Compound  Space group  Case  Functional  Remark  Result
Ruddlesden-Popper phase Ba₂HfO₄  -  stress-free, space group I4/mmm, the ideal Ruddlesden-Popper cell's axes a ≤ b, single domain at 0 K and fixed strain  DFT (LDA)  not checked against measurements  relative permittivity εr in the b direction from the D–E chord between ±1 MV/cm 40.5; electric-field-induced polarisation in the b direction under 1 MV/cm 3.50 μC/cm²; energy storage density at 1 MV/cm along b 1.74 J/cm³
HfO₂ film on the In-terminated InAs(001) substrate  -  Hf atom (bonded to 6 O at 1.94 to 2.29 Å; 5.6 Å into the amorphous HfO2 from the interface) in a stack  r2SCAN ΔSCF on HSE06 geometries  atoms' shifts narrowly missed their lab check; one small model of the interface; the frozen core made Hf's shifts 21% too large in test molecules  Hf 4f binding energy shift relative to the average inside the amorphous HfO₂ -0.35 eV
H-transfer step from adsorbed CH₃OH to the Ni(111) surface, CH₃OH* → CH₂OH* + H*  -  -  rev-vdW-DF2  not checked against measurements  reaction energy for separately adsorbed reactants and products 0.05 eV
the reaction CH3CH(CH3)OH* → CH3C(CH3)OH* + H* on Rh(111) precovered with 9.9 CO per nm²  -  1.01 nm² cell  harmonic transition-state theory on rev-vdW-DF2  this method missed its lab check on clean surfaces' barriers; the barrier may be too low, as DFT didn't follow the whole path; any barrier to entering the layer is left out; may be too fast, as any rise to the separated fragments isn't counted  log₁₀ of the reaction probability per gas-surface collision at 300 °C, without blocking by the layer -3.5
adsorbate-free Ru(0001)  -  surface Ru atom (bonded to 9 Ru, and to B and Cl of the adsorbate; 0.1 Å above the adsorbate-free surface's top heavy atom; one of 2 alike) beside reacted BCl3 (split into BCl2 (on Ru) and Cl (on Ru)), coverage 0.99 per nm²  r2SCAN+rVV10  other products may be lower  shortest Ru–Ru bond length 2.60 angstrom; longest Ru-Ru bond distance 2.80 angstrom; Ru–B bond length to the adsorbate 2.26 angstrom; Ru–Cl bond length to the adsorbate 2.48 angstrom
non-crystalline SiBCN with 8 atom % H (represented by Si₂₈B₂₄N₅₄C₈H₁₀)  -  one H2 molecule, at one cell's bottleneck, in a ring of 5 Si, 2 B and 7 N atoms, centred 1.68 Å from the nearest atom of the undisturbed glass, closest contact H to H 1.81 Å, at the transition state  r2SCAN+rVV10  the glass is a bond-switching model; for the intact gas, which may also react with the glass  molecular Bader charge -0.01 e; separation of the bonded atoms in the molecule 0.740 angstrom; maximum atomic displacement of the glass 0.24 angstrom; glass deformation energy E_def 0.06 eV
free-standing θ-Al₂O₃(100) slab (C2/m) with 6 cation layers  -  indexed on a 11.8 × 2.9 × 5.6 Å cell, 2×1 cell, with 1 × (O replaced by 2 F) on each face per 33 Å² cell  r2SCAN+rVV10  not checked against measurements; the k-mesh can miss a band edge  energy from the valence band maximum to the vacuum level (average of both surfaces) 9.32 eV; χ (mean of both faces) 4.01 eV; calculated VBM–CBM gap (counting any surface states) 5.31 eV
reaction Mo(N(CH3)2)3(NH3)* → Mo(N(CH3)2)3* + NH3* on Mo/N-terminated β-Mo2N(001)  -  -  optB88-vdW//rev-vdW-DF2  this method puts whole depositions too far uphill; the program warned about an electronic state  reaction energy for separately adsorbed reactants and products -1.13 eV
Ir(211) with adsorbed CO  -  -  optB88-vdW//rev-vdW-DF2  the same calculation in rev-vdW-DF2 missed its lab check on binding energies  adsorption free energy in the harmonic approximation at 200 °C and 10 Pa -1.25 eV; adsorption free energy in the harmonic approximation at 300 °C and 10 Pa -1.02 eV; adsorption free energy in the harmonic approximation at 400 °C and 10 Pa -0.80 eV
one F atom replacing one O atom in amorphous In-Ga-Zn oxide (In:Ga:Zn atomic ratio 1:3:2)  -  mean over sites  DFT (r2SCAN)  a learned potential made the glass; not checked against measurements; some of its traps are shallow in r2SCAN, and may ionise in a larger cell  charge-state transition level (+1/-1) under the CBM -0.54 eV
interstitial H near the interface of HfO2 on Si(001)  -  3.7 Å into the Si from interface 1, the upper (001) face of Si against HfO2, bonded to 2 Si at charge +1, bonded to 1 Si at charge -1  DFT (r2SCAN)  one site in one model; a metastable level in HSE06; its depth differs with its charge; the same calculation in HSE06 missed its lab check  Fermi energy relative to the Si VBM at which charge states 0 and -1 are equally stable 0.67 eV
amorphous SiO2 with 4.1 Si-CH3 per nm²  -  surface C atom (bonded to 3 H, and to O of the adsorbate; 1.2 Å below the adsorbate-free surface's top heavy atom) beside reacted atomic O (turned into CH3O (with CH3 from the slab, on Si)), coverage 0.69 per nm²  PBEsol ΔSCF on r2SCAN+rVV10 geometries  its lab check passed, but had no case like this; one small patch, and a learned potential made the glass; other products may be lower  C 1s XPS binding energy referred to the vacuum level of the surface before adsorption and calibrated to a single measured peak 291.34 eV
the aqueous cleavage of the Zr-N bond of Zr(OH)3-NHZr(OH)3 (a cluster model of the oxidised surface of a nitride of Zr) by HF  -  3 further explicit waters, etchant at 1 mol/L, a path on which the metal first binds the new group  ωB97M-V/C-PCM//B3LYP-D4  this method missed its lab check; no saddle was found, so a constrained structure stands in for it; includes the metal's uptake of water; the metal may hold too few waters; forms with a further bridge, which can be much lower, were left out  Gibbs energy of the Zr–N cleavage transition state (TS2) at 25 °C measured from the reactants at infinite separation -165.7 kJ mol⁻¹
Zr₂Si  No. 140  Si–vacancy pair on the Zr sublattice  RPBE  not checked against measurements; its lowest form is Si vacancy plus 2 × Si on Zr's site  pairing energy for Si vacancy and 2 × Si on Zr's site (energy cost of separating the pair) 1.62 eV
gaseous InMe2(NH3)⁻  -  in loosely held pieces, anion of: amminedimethylindium  ωB97M-V//ωB97X-D3(BJ)  -  spin multiplicity of the ground state 1
gas-phase reaction Co(CF3)(CO)4 → Co(CO)4 + CF3  -  -  ωB97M-V//PBE0-D3(BJ)  -  bond-breaking enthalpy at 298 K 213.1 kJ mol⁻¹; Gibbs free energy of reaction at 298 K and 1 bar 153 kJ mol⁻¹; Gibbs free energy of reaction at 500 K and 1 bar 111 kJ mol⁻¹; Gibbs free energy of reaction at 700 K and 1 bar 71 kJ mol⁻¹
a-Si₃N₄ with 4.3 NH₂/nm² and 4.3 NH/nm²  -  (cyclopentadienyl)tris(dimethylamido)hafnium adsorbed on a full inhibitor layer of butylamine (bound by BuNH2 → C4H11N*; 1.7 per nm²), less one molecule per cell,, 1.16 nm² cell, gas at 10 Pa  transition-state theory on rev-vdW-DF2//r2SCAN+rVV10  not checked against measurements; one patch of a glass that a learned potential made; the slab has a lower form; with estimated vibrations  log10 θeq of the intact molecule at 250 °C, neglecting reactions -5.9
electron-impact ion-pair formation from gas-phase Lu(OH) giving Lu⁺ + OH⁻  -  -  r2SCAN-D4//ωB97X-D3(BJ)  not checked against measurements  Eth (thermochemical, 0 K) 10.08 eV
InGaZnO₄ with an amorphous structure  -  O atom (bonded to 1 In, 1 Ga and 1 Zn; 3.10 Å from the defect) at an O vacancy holding one H (charge +1; as H on metal; the missing O was bonded to 1 Ga and 2 Zn; nearest metals Zn at 1.8 Å, Zn at 2.6 Å, Ga at 3.5 Å, Zn at 3.6 Å and Zn at 3.6 Å)  DFT (r2SCAN)  not checked against measurements; a learned potential made the glass; includes a lasting rearrangement of the glass; without the cell's charged background, about 0.2 eV higher per unit of positive charge; with the core hole its sign may differ  initial-state O 1s core-level shift (CLS) from the mean O binding energy in the defect-free film -0.01 eV; O 1s binding energy shift in the initial-state approximation, relative to the same atom without the defect -0.03 eV
vacant O site near the boundary between non-crystalline HfO₂ and non-crystalline In₃GaZn₂O₈  -  5.5 Å into the amorphous In3GaZn2O8 from interface 2, at a site bonded to 1 Ga + 1 In + 1 Zn, Fermi level at the VBM of amorphous In3GaZn2O8, against O2 molecules  DFT (r2SCAN)  one site in one model; not checked against measurements  ΔHf (q = +1) 2.18 eV; ΔHf (q = 0) 3.60 eV
excess K atom in non-crystalline Ga₂O₃  -  charge +1, mean over cells  HSE06 on r2SCAN geometries  not checked against measurements; a learned potential made the glass; a lower path may be missing  energy barrier to migrate 10 Å from the most stable site 3.59 eV
wurtzite Al₀.₈₃Sc₀.₁₇N containing 8.33 at.% gallium relative to total cations  -  stress-free, one quasi-random Al36Sc8Ga4N48 cell  r2SCAN+rVV10  -  average effective coordination number of Al 4.0; average bond length of Al 1.898 angstrom; average effective coordination number of Ga 4.0; average bond length of Ga 1.951 angstrom; average effective coordination number of Sc 4.0; average bond length of Sc 2.064 angstrom
rock salt Al0.75Sc0.25N with Zn on 8.33% of the cation sites and Si on 8.33% of the cation sites  -  stress-free, one quasi-random Al28Sc12Si4Zn4N48 cell  DFT-PBEsol  the same calculation in r2SCAN+rVV10 missed its lab check  energy relative to the wurtzite phase 166.6 meV per formula unit
ZB InP  -  substitutional Sn impurity at the In site, charge +1, atom: P with 1 Sn at 2.53 Å and 3 In at 2.60 Å, 2.5 Å from the defect  PBEsol ΔSCF on r2SCAN geometries  such values missed their lab check, which had only other elements; one k-point can split like atoms by about 0.3 eV  P 2p core-electron binding energy shift (ΔCEBE) relative to the pristine lattice 0.54 eV